rev-vdW-DF2 run on adsorbate-free Ni(111) surface, ordered monolayer of the thiol C12H23F3S (R-SH → RS* + ½ H2, R = 12,12,12-trifluorododecyl), Γ = 3.21 molecules nm⁻², 1/cell (remark: this kind of calculation missed its lab check; such tilts were far too large) finished: chain tilt angle from the surface normal = 56 degrees
rev-vdW-DF2 run on adsorbate-free Au(111) surface, ordered monolayer of the thiol C6H5F9S (R-SH → RS* + ½ H2, R = 1H,1H,2H,2H-perfluorohexyl), Γ = 3.43 molecules nm⁻², 1/cell (remark: this kind of calculation missed its lab check; without the metal adatoms that real thiolates bind; such tilts were far too large; without the herringbone reconstruction) finished: chain tilt angle from the surface normal = 40 degrees
rev-vdW-DF2 run on adsorbate-free Al(111) surface, ordered monolayer of the sulfonic acid C10H5F17O3S (R-SO3H → RSO3* + ½ H2, R = 1H,1H,2H,2H-perfluorodecyl), Γ = 3.63 molecules nm⁻², 1/cell (remark: this kind of calculation missed its lab check; such tilts were far too large) finished: chain tilt angle from the surface normal = 29 degrees
rev-vdW-DF2 run on adsorbate-free Co(0001) surface, ordered monolayer of the alcohol C10H5F17O (R-OH → RO* + ½ H2, R = 1H,1H,2H,2H-perfluorodecyl), Γ = 2.72 molecules nm⁻², 1/cell (remark: this kind of calculation missed its lab check; such tilts were far too large) finished: chain tilt angle from the surface normal = 48 degrees
rev-vdW-DF2 run on clean (001) surface of monoclinic HfO₂, ordered monolayer of the alcohol C10H5F17O (R-OH → RO* + H*, R = 1H,1H,2H,2H-perfluorodecyl, H* on a surface anion), Γ = 3.79 molecules nm⁻², 1/cell (remark: this kind of calculation missed its lab check; such tilts were far too large) finished: chain tilt angle from the surface normal = 21 degrees
rev-vdW-DF2 run on bare Cu(110), ordered monolayer of the carboxylic acid C5H10O2 (R-COOH → RCOO* + ½ H2, R = butyl), 3.72 molecules per nm², 1 per cell (remark: this kind of calculation missed its lab check; such tilts were far too large) finished: chain tilt angle from the surface normal = 54 degrees
rev-vdW-DF2 run on adsorbate-free W(110) surface, ordered monolayer of the thiol C11H25NS (R-SH → RS* + ½ H2, R = 11-aminoundecyl), Γ = 4.72 molecules nm⁻², 1/cell (remark: this kind of calculation missed its lab check; such tilts were far too large) finished: chain tilt angle from the surface normal = 36 degrees
rev-vdW-DF2 run on bare ZrN(100), ordered monolayer of the amine C6H7N (R-NH2 → RNH2*, R = phenyl), 3.18 molecules per nm², 1 per cell (remark: this kind of calculation missed its lab check; such tilts were far too large) finished: chain tilt angle from the surface normal = 56 degrees
rev-vdW-DF2 run on bare RuAl(110), ordered monolayer of the thiol C6HF5S (R-SH → RS* + ½ H2, R = pentafluorophenyl), 2.66 molecules per nm², 1 per cell (remark: this kind of calculation missed its lab check; r2SCAN+rVV10's magnetism here may be an artefact; such tilts were far too large; a packing with broken molecules is lower, so the layer may not last) finished: chain tilt angle from the surface normal = 46 degrees
rev-vdW-DF2 run on bare AlN(101̄0) surface, ordered monolayer of the alcohol C8H18O (R-OH → RO* + H*, R = octyl, H* on a surface anion), Γ = 3.24 molecules nm⁻², 1/cell (remark: this kind of calculation missed its lab check; such tilts were far too large) finished: chain tilt angle from the surface normal = 55 degrees
rev-vdW-DF2 run on bare Pt(111), ordered monolayer of the thiol C12H23F3S (R-SH → RS* + ½ H2, R = 12,12,12-trifluorododecyl), 3.75 molecules per nm², 1 per cell (remark: this kind of calculation missed its lab check; such tilts were far too large) finished: chain tilt angle from the surface normal = 47 degrees
rev-vdW-DF2 run on hydroxylated wurtzite ZnO(0001), with 5.6 bridging OH per nm², ordered monolayer of the aminosilane C8H21NSi (O-H* + R-SiMe2(NMe2) → O-SiMe2R* + HNMe2, R = butyl), Γ = 2.77 molecules nm⁻², 1/cell (remark: this kind of calculation missed its lab check; the polar slab has an unscreened field; such tilts were far too large) finished: chain tilt angle from the surface normal = 29 degrees
rev-vdW-DF2 run on bare GaN(101̄0) surface, ordered monolayer of the carboxylic acid C7HF5O2 (R-COOH → RCOO* + H*, R = pentafluorophenyl, H* on a surface anion), Γ = 3.04 molecules nm⁻², 1/cell (remark: this kind of calculation missed its lab check; such tilts were far too large) finished: chain tilt angle from the surface normal = 39 degrees
rev-vdW-DF2 run on pristine (010) surface of β-Ga₂O₃, ordered monolayer of the amine C18H39N (R-NH2 → RNH2*, R = octadecyl), Γ = 1.46 molecules nm⁻², 1/cell (remark: this kind of calculation missed its lab check; such tilts were far too large) finished: chain tilt angle from the surface normal = 75 degrees